HSE06 gives Cd3SiO (Imma) a density of states within about 0.2 eV of the Fermi energy of 0.110 states/eV per atom.
PBEsol gives MgZn3SeTe3 (No. 160) (lattice parameters set to MgCd3SeTe3 values) a bulk modulus K of 22 GPa.